Calculations on Mo(N(CH3)2)4 adsorbed on Mo(110) precovered with 1.7 N(CH3)2 per nm² (surface cell area 1.75 nm²) with optB88-vdW//rev-vdW-DF2 (remark: the same calculation in rev-vdW-DF2 missed its lab check on clean surfaces) yield an adsorption energy (negative values indicate binding) of -3.69 eV.

Calculations on C$_{2}$H$_{4}$ on Cl-terminated Si$_{0.5}$Ge$_{0.5}$(100)-(2×1), with one Cl per dimer atom (molecular adsorption, coverage 0.82 nm⁻²) with rev-vdW-DF2//r2SCAN+rVV10 (remark: not checked against measurements; one random arrangement of the alloy; at best metastable, as a reacted form is lower in r2SCAN+rVV10) yield an E$_{ads}$ (negative for stable adsorption) of -0.15 eV.

Calculations on tBuNH2 adsorbed on hydroxylated monoclinic ZrO2(-111), with 4.5 bridging OH per nm² (molecular adsorption, coverage 0.75 nm⁻²) with HSE06-D3//r2SCAN+rVV10 (remark: not checked against measurements) yield an E$_{ads}$ (negative for stable adsorption) of -1.52 eV.

Calculations on O$_{2}$ adsorbed on amorphous Si$_{3}$N$_{4}$ (NH$_{2}$: 4.3 nm⁻², NH: 4.3 nm⁻²) (molecular adsorption, coverage 0.86 nm⁻²) with ωB97M-V//r2SCAN+rVV10 (remark: not checked against measurements; one small patch, and a learned potential made the glass; the surface is metastable, as it has a lower form; at best metastable, as a reacted form is lower in r2SCAN+rVV10) yield an E$_{ads}$ (negative for stable adsorption) of -0.17 eV.

Calculations on the Mo(C$_{6}$H$_{6}$)$_{2}$/TiN(100) adsorption system with a bare substrate (molecular adsorption, coverage 0.86 nm⁻²) with r2SCAN+rVV10 (remark: this method missed its lab check) yield an E$_{ads}$ (negative for stable adsorption) of -0.91 eV.

With rev-vdW-DF2//r2SCAN+rVV10, we obtain for H$_{2}$O adsorbed on chlorinated m-HfO$_{2}$(-111) (2.3 nm⁻² terminal Cl, 6.9 nm⁻² bridging Cl) (molecular adsorption, coverage 0.76 nm⁻²) (remark: not checked against measurements) an E$_{ads}$ (negative for stable adsorption) of -0.30 eV.

With r2SCAN+rVV10//rev-vdW-DF2, we obtain for Ir(acac)(CO)2 adsorbed on Al/Ir-terminated IrAl(110) (acac: acetylacetonate) (remark: the same calculation in rev-vdW-DF2 missed its lab check) an adsorption energy (negative values indicate binding) of -3.15 eV and a reaction energy to form it from solid iridium and gaseous CH$_{4}$, H$_{2}$O and H$_{2}$ of 7.86 eV.

Calculations on NiI2 adsorbed on Ni-terminated δ-Ni2Si(100) (axes b < a < c) with r2SCAN+rVV10//rev-vdW-DF2 (remark: the same calculation in rev-vdW-DF2 missed its lab check; some starts fell apart, so it may be short-lived) yield an adsorption energy (negative values indicate binding) of -4.61 eV and a formation energy relative to Ni(s), HI(g) and H$_{2}$(g) of -4.02 eV.

With HSE06-D3//r2SCAN+rVV10, we obtain for aniline adsorbed on bare rutile TiO2(110) (molecular adsorption, coverage 0.87 nm⁻²) (remark: depends on the slab's thickness) an E$_{ads}$ (negative for stable adsorption) of -1.94 eV.

With RPBE-D3//r2SCAN+rVV10, we obtain for the MoO$_{2}$Cl$_{2}$/AlN(10-10) adsorption system with a bare substrate (molecular adsorption, coverage 1.08 nm⁻²) (remark: not checked against measurements; partly dissociated, with a bond stretched by over 18%; at best metastable, as a reacted form is lower in r2SCAN+rVV10) an E$_{ads}$ (negative for stable adsorption) of -4.23 eV.

Calculations on ClF3 adsorbed on Si(100)-(2×1), with one OH and one H on each dimer, and every OH on the same side of the row (coverage 0.85 per nm², intact) with rev-vdW-DF2//r2SCAN+rVV10 (remark: not checked against measurements; at best metastable, as a reacted form is lower in r2SCAN+rVV10) yield an E$_{ads}$ (negative for stable adsorption) of -0.76 eV.

Calculations on cyclo[C(CH2CH3)(SiH3)CHCHCHCH] adsorbed on Si-terminated IrSi(011) (axes b < a < c) with rev-vdW-DF2 (remark: this method missed its lab check) yield an adsorption energy (negative values indicate binding) of -1.76 eV and a formation energy E$_{f}$ with respect to gaseous CH$_{4}$, SiH$_{4}$ and H$_{2}$ of 5.46 eV.